{"formula": "ErCuGe", "sg": "P63/mmc, No. 194", "xc": "r²SCAN", "density of states within about 0.2 eV of the Fermi energy [states/eV per atom]": 1.918, "spin polarization ratio near the Fermi energy [%]": -91.62, "maximum spin magnetic moment on a single atom [μB]": 2.809}